1. Pt3Cu2Al2 (R3m): WC (remark: doubtful: it includes the strain energy of another functional's geometry) energy of formation -0.32 eV/atom